DFT results

At the r2SCAN shifted to the HSE06 gap level, ZnSnO3 (space group R-3c) shows a threshold energy for direct absorption of 1 per micrometer of 3.51 eV, a theoretical absorption onset energy minus bandgap of 0.35 eV, a threshold energy for direct absorption of 10 per micrometer of 4.35 eV, a direct absorption coefficient at 589 nm of 0.00 per μm and a theoretical maximum power conversion efficiency of a 0.5 μm thick solar cell from direct absorption of 1.3 %.